First-principles data

Task: estimate the HSE06+D3 result for In5RhCe (P4/mmm, No. 123).
Answer: spin magnetic moment of Ce 0.99 μ_B
Experiment gives In5RhCe (P4/mmm) an ordered moment of 0.8 μB (for Ce, approximate value).

Task: estimate the rev-vdW-DF2 result for Ce2O3 (P-3m1, No. 164).
Answer: spin magnetic moment of Ce 0.81 μ_B